Simulation summary

## FrLiPbO3 (space group P21/m)
r²SCAN shifted to the HSE06 gap results
calculated absorption onset energy minus bandgap: 0.25 eV
direct absorption edge (α = 10 μm⁻¹): 3.49 eV
linear absorption coefficient (direct transitions, 589 nm): 0.00 per μm
ideal solar cell efficiency for a 0.5 μm thick absorber with direct absorption only: 6.9 %

## SbAs3Se6 (space group P21/m)
r²SCAN+rVV10 shifted to the HSE06 gap results
calculated absorption onset energy minus bandgap: 0.16 eV
direct absorption edge (α = 10 μm⁻¹): 1.63 eV
linear absorption coefficient (direct transitions, 589 nm): 25 per μm
ideal solar cell efficiency for a 0.5 μm thick absorber with direct absorption only: 25.7 %

## Sr2NiRhO6 (space group P21/c)
r²SCAN+U shifted to the HSE06 gap results
calculated absorption onset energy minus bandgap: 0.08 eV
direct absorption edge (α = 10 μm⁻¹): 1.49 eV
linear absorption coefficient (direct transitions, 589 nm): 44 per μm
ideal solar cell efficiency for a 0.5 μm thick absorber with direct absorption only: 31.2 %

## K2RuF5 (space group C2/m)
r²SCAN shifted to the HSE06 gap results
calculated absorption onset energy minus bandgap: 0.48 eV
direct absorption edge (α = 10 μm⁻¹): 3.25 eV
linear absorption coefficient (direct transitions, 589 nm): 0.00 per μm
ideal solar cell efficiency for a 0.5 μm thick absorber with direct absorption only: 2.2 %

## Li3CrO4 (space group P212121)
r²SCAN+U shifted to the HSE06 gap results
calculated absorption onset energy minus bandgap: 0.02 eV
direct absorption edge (α = 10 μm⁻¹): 2.51 eV
linear absorption coefficient (direct transitions, 589 nm): 0.00 per μm
ideal solar cell efficiency for a 0.5 μm thick absorber with direct absorption only: 8.4 %

## Cs2LiAuCl6 (space group I4/mmm)
r²SCAN+rVV10 shifted to the HSE06 gap results
calculated absorption onset energy minus bandgap: 0.19 eV
direct absorption edge (α = 10 μm⁻¹): 2.57 eV
linear absorption coefficient (direct transitions, 589 nm): 0.00 per μm
ideal solar cell efficiency for a 0.5 μm thick absorber with direct absorption only: 11.2 %

## BiGaSe3 (space group P21/m)
r²SCAN shifted to the HSE06 gap+SOC results
calculated absorption onset energy minus bandgap: 0.66 eV
direct absorption edge (α = 10 μm⁻¹): 1.73 eV
linear absorption coefficient (direct transitions, 589 nm): 23 per μm
ideal solar cell efficiency for a 0.5 μm thick absorber with direct absorption only: 14.5 %

## Sr2P7Br (space group P21/m)
r²SCAN shifted to the HSE06 gap results
calculated absorption onset energy minus bandgap: 0.46 eV
direct absorption edge (α = 10 μm⁻¹): 2.89 eV
linear absorption coefficient (direct transitions, 589 nm): 0.00 per μm
ideal solar cell efficiency for a 0.5 μm thick absorber with direct absorption only: 8.4 %

## Rb2YPuS4 (space group P2/m)
r²SCAN+rVV10 shifted to the HSE06 gap results
calculated absorption onset energy minus bandgap: 0.26 eV
direct absorption edge (α = 10 μm⁻¹): 3.62 eV
linear absorption coefficient (direct transitions, 589 nm): 0.13 per μm
ideal solar cell efficiency for a 0.5 μm thick absorber with direct absorption only: 14.4 %

## Tl2CaSnO6 (space group R3)
r²SCAN shifted to the HSE06 gap results
calculated absorption onset energy minus bandgap: 0.50 eV
direct absorption edge (α = 10 μm⁻¹): 2.85 eV
linear absorption coefficient (direct transitions, 589 nm): 0.26 per μm
ideal solar cell efficiency for a 0.5 μm thick absorber with direct absorption only: 14.5 %

## SrHfS3 (space group P21/m)
r²SCAN shifted to the HSE06 gap results
calculated absorption onset energy minus bandgap: 0.51 eV
direct absorption edge (α = 10 μm⁻¹): 3.28 eV
linear absorption coefficient (direct transitions, 589 nm): 0.032 per μm
ideal solar cell efficiency for a 0.5 μm thick absorber with direct absorption only: 12.3 %

## Tl3Pm2ErTe6 (space group C2/m)
r²SCAN+rVV10 shifted to the HSE06 gap results
remark: 4f levels left out
calculated absorption onset energy minus bandgap: 1.28 eV
direct absorption edge (α = 10 μm⁻¹): 2.73 eV
linear absorption coefficient (direct transitions, 589 nm): 0.16 per μm
ideal solar cell efficiency for a 0.5 μm thick absorber with direct absorption only: 6.2 %

## Cs2Mg2Po3 (space group C2/m)
r²SCAN shifted to the HSE06 gap+SOC results
calculated absorption onset energy minus bandgap: 0.21 eV
direct absorption edge (α = 10 μm⁻¹): 2.73 eV
linear absorption coefficient (direct transitions, 589 nm): 3.6 per μm
ideal solar cell efficiency for a 0.5 μm thick absorber with direct absorption only: 25.5 %

## In2AlN3 (space group Cmc21)
r²SCAN shifted to the HSE06 gap results
calculated absorption onset energy minus bandgap: 0.03 eV
direct absorption edge (α = 10 μm⁻¹): 3.06 eV
linear absorption coefficient (direct transitions, 589 nm): 1.4 per μm
ideal solar cell efficiency for a 0.5 μm thick absorber with direct absorption only: 20.5 %

## KTaS5 (space group P21/c)
r²SCAN shifted to the HSE06 gap results
calculated absorption onset energy minus bandgap: 0.07 eV
direct absorption edge (α = 10 μm⁻¹): 2.62 eV
linear absorption coefficient (direct transitions, 589 nm): 0.00 per μm
ideal solar cell efficiency for a 0.5 μm thick absorber with direct absorption only: 12.0 %

## Hg2GeTe4 (space group I-4)
r²SCAN shifted to the HSE06 gap+SOC results
calculated absorption onset energy minus bandgap: 0.00 eV
direct absorption edge (α = 10 μm⁻¹): 1.65 eV
linear absorption coefficient (direct transitions, 589 nm): 26 per μm
ideal solar cell efficiency for a 0.5 μm thick absorber with direct absorption only: 15.5 %

## Cs2IrTe3O12 (space group C2/m)
r²SCAN shifted to the HSE06 gap results
calculated absorption onset energy minus bandgap: 0.26 eV
direct absorption edge (α = 10 μm⁻¹): 1.75 eV
linear absorption coefficient (direct transitions, 589 nm): 3.0 per μm
ideal solar cell efficiency for a 0.5 μm thick absorber with direct absorption only: 23.3 %

## Rb2ZnPH (space group P21/m)
r²SCAN+rVV10 shifted to the HSE06 gap results
calculated absorption onset energy minus bandgap: 0.16 eV
direct absorption edge (α = 10 μm⁻¹): 2.76 eV
linear absorption coefficient (direct transitions, 589 nm): 0.00 per μm
ideal solar cell efficiency for a 0.5 μm thick absorber with direct absorption only: 8.2 %

## C14H9IN2 (space group P-1)
r²SCAN+rVV10 shifted to the HSE06 gap results
calculated absorption onset energy minus bandgap: 0.07 eV
direct absorption edge (α = 10 μm⁻¹): 2.94 eV
linear absorption coefficient (direct transitions, 589 nm): 0.00 per μm
ideal solar cell efficiency for a 0.5 μm thick absorber with direct absorption only: 5.1 %

## Fr2PbBr2Cl2 (space group I4/mmm)
r²SCAN shifted to the HSE06 gap+SOC results
calculated absorption onset energy minus bandgap: 0.00 eV
direct absorption edge (α = 10 μm⁻¹): 3.72 eV
linear absorption coefficient (direct transitions, 589 nm): 0.00 per μm
ideal solar cell efficiency for a 0.5 μm thick absorber with direct absorption only: 15.5 %

## PbCrAsO6 (space group P312)
r²SCAN+U shifted to the HSE06 gap results
calculated absorption onset energy minus bandgap: 0.05 eV
direct absorption edge (α = 10 μm⁻¹): 1.49 eV
linear absorption coefficient (direct transitions, 589 nm): 30 per μm
ideal solar cell efficiency for a 0.5 μm thick absorber with direct absorption only: 29.7 %

## AgIrI4 (space group C2/m)
r²SCAN+rVV10 shifted to the HSE06 gap results
calculated absorption onset energy minus bandgap: 0.71 eV
direct absorption edge (α = 10 μm⁻¹): 2.24 eV
linear absorption coefficient (direct transitions, 589 nm): 6.0 per μm
ideal solar cell efficiency for a 0.5 μm thick absorber with direct absorption only: 13.8 %

## Sr2FeWO6 (space group P21/c)
r²SCAN+U shifted to the HSE06 gap results
calculated absorption onset energy minus bandgap: 0.15 eV
direct absorption edge (α = 10 μm⁻¹): 2.65 eV
linear absorption coefficient (direct transitions, 589 nm): 0.61 per μm
ideal solar cell efficiency for a 0.5 μm thick absorber with direct absorption only: 16.7 %

## Ra2ZnP2 (space group Ibam)
r²SCAN+rVV10 shifted to the HSE06 gap results
calculated absorption onset energy minus bandgap: 0.34 eV
direct absorption edge (α = 10 μm⁻¹): 2.34 eV
linear absorption coefficient (direct transitions, 589 nm): 4.2 per μm
ideal solar cell efficiency for a 0.5 μm thick absorber with direct absorption only: 23.2 %